DFT results

## α-cristobalite SiO2(101) with 4.9 single silanols per nm², reaction O-AlEt2* + O3 → O-AlEt(OOOEt)* (oxidant's insertion; following O-H* + AlEt3 → O-AlEt2* + C2H6; the grafted Al is bonded to one O and one OH of the surface), 1.63 nm² cell
r2SCAN+rVV10 results
remark: its electronic state is in doubt
Al-O distance at the transition state (a bond that the reaction forms): 1.97 Å
C-O distance at the transition state (a bond that the reaction forms): 2.94 Å
Al-C distance at the transition state (a bond that the reaction breaks): 2.06 Å
lower bound on the transition state's imaginary frequency: 55 cm-1